First-principles data

* SrAl2O4 (space group C2): DFT (PBEsol) mean distance from Sr to its 5 nearest neighbours 2.566 Å